(111)-oriented Ge3La4Sb surface (Cmmm, #65); r2SCAN; E_surf 0.54 J/m²
(10-14)-oriented Ag17GePt9 surface (R3m, #160); r2SCAN; E_surf 1.27 J/m²
(101)-oriented HfPtSi surface (Pnma, #62); LDA; E_surf 2.54 J/m²
(110)-oriented CsCl-type MgY surface; r2SCAN+rVV10; E_surf 1.16 J/m²
(10-11)-oriented AlCoFe6 surface (R-3m, #166); r2SCAN; E_surf 2.41 J/m²
Pd3S4 (Fd-3m), (100) surface; RPBE; E_surf 0.41 J/m²
(001)-oriented MnP-type IrSi surface (Pnma, #62); r2SCAN; E_surf 2.34 J/m²
CaSnTeO6 (P312), (11-22) surface; r2SCAN+rVV10; E_surf 1.31 J/m²
(001)-oriented C2TiZr2 surface (C2/m, #12); r2SCAN; E_surf 2.04 J/m²
Sc7V9O24 (P1), (1-31) surface; r2SCAN+U+rVV10; E_surf 1.35 J/m²
(11-21)-oriented 10H-CSi surface (P3m1, #156); r2SCAN+rVV10 (remark: may be polar); E_surf 3.53 J/m² [measured: CSi (phase not stated): mean surface energy = 2.8 J/m² (ceramic)]
(20-25)-oriented Al9Co8Ti13 surface (R3m, #160); r2SCAN; E_surf 2.34 J/m²
(0001)-oriented GeMgO6Te surface (P312, #149); r2SCAN; E_surf 0.91 J/m²
PbSi7 (P-43m), (211) surface; r2SCAN; E_surf 1.17 J/m²
(0001)-oriented Cu2GeS4Sr surface (P3221, #154); r2SCAN; E_surf 0.55 J/m²
Y2MgGe2 (Cmmm), (111) surface; r2SCAN; E_surf 1.03 J/m²
(001)-oriented Ca3Ga9Ni2 surface (Immm, #71), ISPIN = 1; r2SCAN; E_surf 0.99 J/m²
Th2In (I4/mcm), (001) surface; r2SCAN+rVV10; E_surf 1.40 J/m²
(110)-oriented Al2O6Se surface (P42/mnm, #136); r2SCAN; E_surf 1.29 J/m²
Ba6Au3Sb (P21/m), (20-1) surface; r2SCAN; E_surf 0.36 J/m²
(401)-oriented Fe5Ni3 surface (Cmmm, #65); r2SCAN; E_surf 2.29 J/m²
(120)-oriented ordered In0.5Ga0.5N surface (Pmc21, #26); r2SCAN; E_surf 1.64 J/m²
(21-30)-oriented WC-type CCr surface (P-6m2, #187), ISPIN = 1; r2SCAN; E_surf 3.55 J/m²
(10-11)-oriented GeNZr2 surface (P63/mmc, #194); r2SCAN; E_surf 1.51 J/m²